{"formula": "tetragonal La2MnPt3As4", "sg": "P-4m2", "case": "no spin", "xc": "WC", "electronic DOS in a window of about ±0.4 eV centered on the Fermi energy [states/eV per atom]": 0.704}
{"formula": "SrMn7O12", "sg": "Im-3", "xc": "r2SCAN", "electronic DOS in a window of about ±0.4 eV centered on the Fermi energy [states/eV per atom]": 0.150, "maximum spin magnetic moment on a single atom [μ_B]": 3.855}
{"formula": "tetragonal CrPt5P", "sg": "P4/mmm", "case": "spins parallel", "xc": "PBEsol", "electronic DOS in a window of about ±0.4 eV centered on the Fermi energy [states/eV per atom]": 0.743, "spin polarization P close to the Fermi level [%]": 70.81, "maximum spin magnetic moment on a single atom [μ_B]": 2.963}
{"formula": "orthorhombic Ni2In", "sg": "Pnma", "xc": "optPBE-vdW", "electronic DOS in a window of about ±0.4 eV centered on the Fermi energy [states/eV per atom]": 0.762}